Calculated properties

formula, system, functional, remark, mean length of the stretching bonds [Å]
"hydroxylated α-cristobalite SiO2(101) (single silanols, 4.9 OH/nm²)", "band of the symmetric C-H stretch of CH2 bonded to C and N (mixed with the symmetric C-H stretch of CH3 bonded to N; the lower in wavenumber of 2 such; one mode per cell) at the reacting site after the step O-H* + Hf(NEtMe)4 → O-Hf(NEtMe)3* + HNEtMe, 1.6 nm² per periodic cell", rev-vdW-DF2, the product may have lower forms, 1.114
amorphous Si3N4 surface terminated with 4.3 NH2 and 4.3 NH groups per nm², "band of the symmetric N-H stretch of NH2 bonded to Si (2 modes per cell) at the reacting site before the step N-H* + SiMe3(NMe2) → N-SiMe3* + HNMe2, 1.2 nm² per periodic cell", rev-vdW-DF2, "one small patch, and a learned potential made the glass", 1.022